Calculations on KAl2NbO6 in C2/m with r2SCAN+D3(BJ) (remark: doubtful) yield a hole effective mass (harmonic mean over directions) of 1.634 m_e.

Calculations on In2Ga4AlP7 in No. 44 (+2% uniaxial strain parallel to [100]) with PBEsol yield an atomic volume of 21.8 Å³/atom.

With r2SCAN+D3(BJ), we obtain for CaMg2NP in No. 123 a calculated E_gap of 0.75 eV.

With r2SCAN, we obtain for CoAl in No. 123 (remark: doubtful) a Drude ħω_p (c-axis component) of 3.892 eV.

With r2SCAN, we obtain for YLuO3 in No. 62 (+1.5% (001) biaxial strain) a strain-induced change in total energy of 5.380 meV/atom and a half-trace of the in-plane stress tensor (compression negative) of 4.177 GPa.

With PBEsol+U, we obtain for Rb2VCl3F in No. 71 (+2.4% uniaxial strain parallel to [001]) (remark: not the ground state) a net magnetic moment μ of 0.43 μ_B/atom.

Calculations on LaCoSi in No. 109 (lattice fixed to that of LaPdSi) with r2SCAN yield a frequency of the lowest Γ-point optical mode (negative values denote imaginary frequencies) of 47.28 cm-1.

Calculations on wolframite InTaO4 in No. 13 (-0.5% (001) biaxial strain) with PBEsol yield a frequency of the lowest Γ-point optical mode (negative values denote imaginary frequencies) of 105.6 cm-1.

Calculations on ordered MoSSe0.5Te0.5 in No. 156 with r2SCAN+rVV10 (remark: without LO-TO splitting) yield a highest phonon wavenumber at q = 0 (without LO–TO splitting) of 386 cm-1.

With PBEsol, we obtain for GeSi5 in No. 156 an atomic volume of 20.4 Å³/atom.

Calculations on GdSc4 in No. 139 with HISS (remark: doubtful) yield an atomic volume of 27.4 Å³/atom.

With HSE06, we obtain for BSiPN4 in No. 146 a lattice constant a of 4.567 Å, a length of lattice vector c of 13.53 Å, a crystallographic density Dx of 2.567 g/cm3 and a ⟨dNN⟩ of 1.491 Å.

With HSEsol, we obtain for α-VIr in No. 65 (remark: without LO-TO splitting) a highest phonon wavenumber at q = 0 (without LO–TO splitting) of 400 cm-1.

With PBEsol+SOC, we obtain for Heusler Zr2TiAl a net magnetic moment μ of 0.35 μ_B/atom.

With PET-OMAD-S (machine-learned potential), we obtain for CdN6 in No. 5 (P = 15 GPa) an atomic volume of 10.2 Å³/atom.

With PBEsol, we obtain for Ta3Pd2 in No. 139 (lattice fixed to that of V3Pd2) a (ρλ)_c of 20.25 10⁻¹⁶ Ω m².